Computed values

r²SCAN+rVV10 predicts that hcp La (no spin) has a calculated band gap of 0.0 eV. Experiment gives La (fcc, Fm-3m) a band gap of 0 eV (a metal, no gap). DFT-r2SCAN predicts that CaScGaO4 (calcium scandium gallium oxide) (Pnma) has an atomic volume of 11 A^3/atom. DFT-r2SCAN predicts that SiAs2O5(100) surface (Cmc21) has a valence band maximum below the vacuum level of 6.4 eV. DFT-HSE06 predicts that Mg3Cr2F12 (magnesium chromium fluoride) (P-421m) has a calculated band gap of 5.3 eV. HSEsol predicts that Li4MgO3 (lithium magnesium oxide) (C2/c) has a calculated direct band gap of 5.96 eV, a theoretical density of 2.33 g cm⁻³ and an E_hull (compound itself excluded from the hull) of 70 meV/atom. a learned potential, on slabs that it relaxed and DFT didn't predicts that La3Fe5O12 (Ia-3d) has a Wulff-averaged surface energy from slabs optimized by a machine learning interatomic potential without DFT relaxation of 1.48 J/m^2, a fractional contribution of the dominant facet family to the Wulff surface area, using MLFF-relaxed rather than DFT-relaxed slabs of 32 %, a Wulff shape flatness (MLIP-relaxed slabs, no DFT relaxation) of 1, an equilibrium morphology elongation (slabs optimised with an ML potential, not with DFT) of 1 and a sphericity of the equilibrium crystal shape from slabs relaxed with a machine-learning potential rather than DFT of 0.97. r²SCAN+rVV10 predicts that Ba2InAs2F (P42/mcm) has a theoretical density of 5.38 g cm⁻³, an E_hull (compound itself excluded from the hull) of 29 meV/atom and an E_coh of 4.19 eV atom⁻¹. HSE06+D3 predicts that Cs2KTlW2S8 (Pmc21) has a ΔHf of -0.9 eV atom⁻¹. DFT-HSE06 predicts that LiZn3GaO5 (lithium zinc gallium oxide) (Pna21) has a calculated band gap of 3.2 eV. DFT-r2SCAN gives NbVCo2Si2 (P-4m2) a shear modulus of elasticity of 117 GPa and a Young modulus of 294 GPa. DFT-r2SCAN gives Ba2O(O2) (P4/nmm) an atomic volume of 19 A^3/atom. DFT-HSE06 predicts that Sr3BeO4 (R-3c) has a calculated band gap of 4.9 eV. DFT-r2SCAN predicts that Hf2AsN2 (P-3m1) has an atomic volume of 15 A^3/atom. DFT-r2SCAN gives NaBa6GdZr2Ti6O24 (Cm) (remark: the magnetic order is undecided) a largest site-resolved magnetic moment of 6.89 Bohr magnetons, a magnetization of 0.15 T and an energy by which FM order is favored over the best competing order of 0.0 meV per magnetic atom. DFT-r2SCAN gives the (001) surface of TaMo4Ga (Cmmm) a surface formation energy of 2.4 J/m^2. DFT-r2SCAN gives Pb (Fm-3m) a theoretical density of 11.03 g cm⁻³, an E_coh of 2.82 eV atom⁻¹ and a total DOS at the Fermi energy of 0.49 per eV per atom. Measurements on it find a density of 11.35 g/cm³ (at STP) and a cohesive energy of 2.03 eV per atom (298 K). r²SCAN+rVV10 predicts that Ca4LaAsSe4 (I4/m) has an atomic volume of 27 A^3/atom. HSEsol gives Ba4Ga2TiTeO12 (R-3m) a total magnetic moment per atom of 0.0 μ_B/atom. DFT-r2SCAN gives intermetallic Ta10NbPd (P4/mmm) an atomic volume of 18 A^3/atom. DFT-r2SCAN gives Ga2WN4 (gallium tungsten nitride) (R-3) (no spin) a theoretical density of 6.54 g cm⁻³ and an E_coh of 5.15 eV atom⁻¹. DFT-r2SCAN predicts that Rb2CaSbO3F3 (R3m) has a bulk modulus B of 67 GPa. DFT-r2SCAN predicts that AgIn15Sn16O56 (silver indium tin oxide) (R-3) has an atomic volume of 12 A^3/atom. r²SCAN+rVV10 predicts that cubic In2Ge2O7(110) surface (remark: may be polar) has a surface formation energy of 1.9 J/m^2. DFT-r2SCAN gives Ba2Y2Sc6In4O3 (I-4m2) a theoretical density of 5.22 g cm⁻³, an E_hull (compound itself excluded from the hull) of 45 meV/atom, an E_coh of 4.67 eV atom⁻¹ and a total DOS at the Fermi energy of 0.32 per eV per atom. DFT-r2SCAN gives intermetallic Mg2Ti3Pd17Au6 (R-3m) a total magnetic moment per atom of 0.0 μ_B/atom. r²SCAN+rVV10 gives the (10-1) surface of K2NaBiO4 (potassium sodium bismuth oxide) (P2/c) (atoms: as cut, against: water) an IE (semilocal DFT) of 5.25 eV and a CBM depth below vacuum (semi-local functional) of 3.61 eV. r²SCAN, with faces that a learned potential relaxed and DFT didn't predicts that Cs3Ga13As10 (cesium gallium arsenide) (P42/mmc) has an E_f (5 nm NP, from slabs relaxed by MLIP, not DFT) of -0.287 eV atom⁻¹. DFT-r2SCAN gives BaSr3Ga2Nb2O12(201) surface (P42/mcm) a surface formation energy of 1.4 J/m^2. DFT-r2SCAN predicts that Er4WN4 (erbium tungsten nitride) (P4/nmm) has a theoretical density of 11.78 g cm⁻³, an E_hull (compound itself excluded from the hull) of 56 meV/atom and a total DOS at the Fermi energy of 0.13 per eV per atom. DFT-r2SCAN predicts that intermetallic Ag2Al (P4/nmm) has a total magnetic moment per atom of 0.0 μ_B/atom. DFT-HSE06 gives Zn18NiS18 (P3m1) a ΔHf of -0.9 eV atom⁻¹. DFT-r2SCAN predicts that Co5Ga4Ge (cobalt gallium germanide) (C2/m) has a shear modulus of elasticity of 86 GPa and a Young modulus of 224 GPa.